At the HSE06 level, a 2D form of InSbSe3 (remark: doubtful) shows an ionisation energy of 5.6 eV.
At the r2SCAN level, Pt2GeSi [Pmn21, #31] shows a density of states within about 0.4 eV of the Fermi energy of 0.239 states/eV per atom.
At the PBEsol level, PtHgIn intermetallic [P3m1, #156] shows a lattice parameter along the a axis of 4.517 Å and a c-axis length of 10.97 Å.
At the AM05 level, Bi on the Te site (Bi_Te) (next to 2 Ga) in AlGaS2Te [Imm2, #44] (sublattice concentration 1/6) shows a total magnetization of the cell of 0.999 Bohr magnetons and a largest single-site spin moment (m_max) of 0.529 Bohr magnetons.